The band of the Hf-O stretch of O bonded to C and Hf (the lower in wavenumber of 2 such; one mode per cell) at the reacting site after the step O-H* + Hf(OEt)4 → O-Hf(OEt)3* + EtOH on α-cristobalite SiO2(101) slab bearing 4.9 single silanols (≡Si-OH) per square nanometer of surface (1.6 nm² supercell) was studied in r²SCAN+rVV10 (remark: the product may have lower forms), where its mean length of the stretching bonds equals 1.950 Å, its Cartesian force constant between the bond's two atoms (along the bond) equals 19.6 eV/Å² and its share of the named motion in the band equals 78 %.